First-principles data

We ran DFT-r2SCAN on C_O-C_O in monoclinic HfO2 [P2_1/c, monoclinic] (charge -2, on the O site with 4 Hf at 2.14 to 2.25 Å and the O site with 3 Hf at 2.04 to 2.14 Å) and found that its Bader charge of Hf (one atom 2.9 Å from the defect's centre) is 2.54 e, its Bader charge of O (one atom 3.0 Å from the defect's centre, the lower in value of 2 sorts there) is -1.35 e, its Bader charge of O (one atom 3.0 Å from the defect's centre, the higher in value of 2 sorts there) is -1.29 e, its Bader charge of O (one atom 3.2 Å from the defect's centre) is -1.29 e, its Bader charge of O (one atom 3.3 Å from the defect's centre) is -1.35 e and its Bader charge of O (mean over 2 atoms 3.4 Å from the defect's centre) is -1.31 e.
We ran DFT-r2SCAN on wurtzite GaN alloyed with Mg and Ge at 8.33% and 8.33% of the cation sites, respectively (stress-free, one quasi-random Ga40Mg4Ge4N48 cell, single domain) (remark: the same calculation in r2SCAN+rVV10 missed its lab check) and found that its piezoelectric constant d33 is 2.7 pm/V, its piezoelectric constant d31 is -1.4 pm/V, its piezoelectric constant d15 is -3.1 pm/V and its piezoelectric constant d33,f of a clamped film (along c) is 2.03 pm/V.